Simulation summary

DFT-PBEsol predicts that ordered Ge2.5Si1.5C in R3m (-1.5% biaxial strain in the (0001) plane) has a lattice constant a of 3.569 Å, a lattice constant c of 45.93 Å, a density of 4.635 g/cm³, a mean distance to the nearest neighbour of 2.146 Å, a shortest distance from Si to its first shell of neighbours of 2.121 Å and a longest distance from Si to its first shell of neighbours of 2.401 Å.
DFT-r2SCAN predicts that Rb12IClBr10 in C2/m has a lattice constant a of 18.55 Å, a lattice constant b of 8.285 Å, a lattice constant c of 11.69 Å, a density of 3.871 g/cm³, a mean distance to the nearest neighbour of 3.533 Å and a β of the conventional cell of 108.4 °.